Simulation summary

Compound	Case	Theory	Remark	0/-1 CTL referenced to the 4H-SiC VBM [eV]	(0/-1) level below E$_C$ of 4H-SiC [eV]	E$_t$ − E$_v$ (0/-1), a-SiO$_2$ [eV]	E$_{CBM}$(a-SiO$_2$) − ε(0/-1) [eV]
interstitial C near the interface of SiO$_2$ on the polar faces of 4H-SiC	Δz = 4.2 Å into 4H-SiC from interface 1 (SiO$_2$ on the (0001) Si face), bonded to 1 C + 2 Si when q = +2 and to 1 C + 3 Si when q = -2	HSE06	one site in one model; a lower state of another sort isn't counted; its depth differs with its charge; this method missed its lab check	2.60	0.53	4.72	2.75